Computed values

1. ZnCoFe4O8 (R3m): r2SCAN+U CBM effective mass 3.00 m₀
2. trigonal MnPtI$_6$ (P$\bar{3}$1m): r2SCAN+U+rVV10 CBM effective mass 2.00 m₀
3. cubic antiperovskite K$_3$AuO: r2SCAN+rVV10 CBM effective mass 0.40 m₀
4. AgSnO5As (C2/c, No. 15): DFT (r2SCAN) CBM effective mass 0.32 m₀
5. rhombohedral CuAuF$_6$ (R$\bar{3}$): DFT (r2SCAN) CBM effective mass 1.10 m₀
6. trigonal MgZn$_4$Se$_5$ (P3m1): DFT (r2SCAN) CBM effective mass 0.15 m₀
7. rhombohedral TlBr$_3$ (R$\bar{3}$): r2SCAN+rVV10 CBM effective mass 0.42 m₀
8. triclinic CuScW$_2$O$_8$ (P$\bar{1}$): DFT (r2SCAN) CBM effective mass 1.90 m₀
9. triclinic C$_{32}$H$_{30}$Fe$_2$N$_4$O$_2$ (P$\bar{1}$): r2SCAN+rVV10 CBM effective mass 14.00 m₀
10. monoclinic CaFeZrNbO$_7$ (C2/c): r2SCAN+U CBM effective mass 17.00 m₀
11. monoclinic Hg$_6$Ge$_2$O$_7$ (C2/m): DFT (r2SCAN) CBM effective mass 1.20 m₀
12. monoclinic Cs$_2$La$_2$PaS$_6$ (C2/m): r2SCAN+rVV10 CBM effective mass 2.20 m₀
13. CsCuCdO2 (cesium copper cadmium oxide) (P2/c, No. 13): DFT (r2SCAN) CBM effective mass 0.88 m₀
14. rhombohedral BaSrBiSbO$_6$ (R3): DFT (r2SCAN) CBM effective mass 0.43 m₀
15. orthorhombic RbNd$_2$CuS$_4$ (Cmcm): DFT (r2SCAN) CBM effective mass 0.64 m₀
16. trigonal CsPbRhCl$_6$ (P312): r2SCAN+rVV10 CBM effective mass 5.80 m₀